Within r2SCAN+rVV10, C₁₀H₁₈FN₇STe in P1̄, triclinic is found to have a computed least direct gap with spin-orbit coupling of 2.31 eV.
Sc₃Mg₂Pd₃ in P6₃/mcm, hexagonal was studied in r²SCAN, where its permittivity at 633 nm (ε1) equals -9.4 and its permittivity at 633 nm (ε2) equals 15.
Within r²SCAN, SrMg5Bi4 in P-3m1 is found to have a r2SCAN gap without the coupling of 0.59 eV.
Within r2SCAN+rVV10, C6H4BO2Cl in C2/c is found to have a quadrupole coupling size (O) of 7.96 MHz, a highest NQR line (O) of 2.39 MHz, a field gradient Vzz (Cl) of 21.4 ×10²¹ V/m², a field gradient's asymmetry (Cl) of 0.26, a quadrupole coupling size (Cl) of 42.4 MHz and a highest NQR line (Cl) of 21.4 MHz.